First-principles data

- Ba5CrN5 (space group C2/m), La substituting for Ba (site 2 of 4), 1 in 20: DFT (r2SCAN) net spin magnetization integrated over the cell 1 μB, maximum local spin moment 0.042 μB
- MgSiO3 perovskite, C_{O} (4-fold site), site fraction 1/24: DFT (PBEsol) net spin magnetization integrated over the cell 2 μB, maximum local spin moment 0.966 μB
- corundum-type In2O3 (space group R-3c, No. 167), Au_{In}, site fraction 1/12: TASK net spin magnetization integrated over the cell 2 μB, maximum local spin moment 0.907 μB
- Ti4CrAlN2 (space group P-6m2), neutral Cr-on-Al antisite, 32-atom cell: mBEEF (remark: doubtful) net spin magnetization integrated over the cell 13.42 μB
- tetragonal KLaTi2O6 (space group P4/mmm, No. 123), N_{O} (site 2 of 3), with 16.7% nitrogen: DFT-LDA net spin magnetization integrated over the cell 1 μB, maximum local spin moment 0.779 μB
- enargite-type Cu3PS4, I_{S} (site 2 of 3), site fraction 1/16: DFT (r2SCAN) net spin magnetization integrated over the cell 1 μB, maximum local spin moment 0.203 μB
- monoclinic Ag2ZnSiO4 (space group Pc, No. 7), Cr_{Si}, site fraction 1/4: DFT (r2SCAN) net spin magnetization integrated over the cell 1.991 μB, maximum local spin moment 1.595 μB
- orthorhombic Rb2Mg3GeP4 (space group C222, No. 21), Si_{P}, site fraction 1/16: DFT (PBEsol) net spin magnetization integrated over the cell 1 μB, maximum local spin moment 0.253 μB
- cubic Sr2CoTaO6 (space group Fm-3m, No. 225), Rb_{Sr}, site fraction 1/8: DFT (PBEsol) (remark: doubtful: two programs disagree under PBEsol) net spin magnetization integrated over the cell 0.334 μB
- triclinic RbP2H3O6 (space group P-1, No. 2), Se_{P} (site 2 of 2), site fraction 1/4: r2SCAN+rVV10 net spin magnetization integrated over the cell 1 μB, maximum local spin moment 0.222 μB
- triclinic Fe3Al2Si3 (space group P-1, No. 2), Mn_{Al} (13-fold site), site fraction 1/8: r2SCAN+rVV10 (remark: doubtful) net spin magnetization integrated over the cell 4.001 μB, maximum local spin moment 3.364 μB
- orthorhombic MgMoO4 (space group Cmcm, No. 63), Cu_{i}[0], 36-atom supercell: BEEF-vdW net spin magnetization integrated over the cell 1 μB, maximum local spin moment 0.672 μB
- cubic Cs2MnBr6 (space group Fm-3m, No. 225), Bi_{Mn}, site fraction 1/4: DFT (r2SCAN) net spin magnetization integrated over the cell 10 μB, maximum local spin moment 3.274 μB
- rhombohedral CaPtF6 (space group R-3, No. 148), Lu_{Ca}, site fraction 1/4: DFT-LDA net spin magnetization integrated over the cell 0.994 μB, maximum local spin moment 0.210 μB
- wurtzite-stannite Cu2ZnSiSe4, As_{Zn}, site fraction 1/4: r2SCAN+rVV10 net spin magnetization integrated over the cell 1 μB, maximum local spin moment 0.365 μB
- trigonal ordered Sc0.375In0.375Al0.25N (space group P3m1, No. 156), Vac_{In}[0], 32-atom supercell: r2SCAN+rVV10 net spin magnetization integrated over the cell 3 μB, maximum local spin moment 0.649 μB
- trigonal ordered Cd0.625Zn0.375S0.875Se0.125 (space group P3m1, No. 156), P_{S} (site 5 of 7), site fraction 1/21: TASK (remark: doubtful: the moment doesn't fit the electron count, so bands are partly filled on this k-mesh) net spin magnetization integrated over the cell 0.575 μB, maximum local spin moment 0.093 μB
- orthorhombic FeNiSnO4 (space group Imma, No. 74), Ni_{Sn}[0], 28-atom supercell: DFT (PBEsol) (remark: doubtful: the run may have ended in a false, metastable or unconverged electronic or spin state) net spin magnetization integrated over the cell 12.04 μB
- tetragonal CuAlTe2 (space group I-42d, No. 122), Mn_{Cu}, site fraction 1/8: DFT (r2SCAN) net spin magnetization integrated over the cell 4.072 μB, maximum local spin moment 4.006 μB
- tetragonal CoB (space group I4_1/amd, No. 141), Fe_{Co}, site fraction 1/16: DFT (PBEsol) (remark: doubtful) net spin magnetization integrated over the cell 2.776 μB
- monoclinic Y2VO5 (space group C2/c, No. 15), N_{O} (site 2 of 5), site fraction 1/20: WC net spin magnetization integrated over the cell 3 μB, maximum local spin moment 0.869 μB
- rhombohedral RuAgF6 (space group R-3, No. 148), Ag_{i}[0], 32-atom supercell: DFT (PBEsol) net spin magnetization integrated over the cell 11 μB, maximum local spin moment 1.866 μB
- NaCl-type SnSe, Co_{Sn}, site fraction 1/16: SCAN+rVV10 net spin magnetization integrated over the cell 3 μB, maximum local spin moment 2.417 μB
- cubic Hg3Te2Cl2 (space group I2_13, No. 199), As_{Te}, site fraction 1/8: r2SCAN+D4 net spin magnetization integrated over the cell 1 μB, maximum local spin moment 0.333 μB